Calculated properties

| Compound | Theory | Ev(LuN) - Ev(HfO2) [eV] | Ec(LuN) - Ec(HfO2) [eV] |
|---|---|---|---|
| LuN(100)/tetragonal HfO2(001) stack | r²SCAN+rVV10 with HSE06 band edges | 3.20 | -2.04 |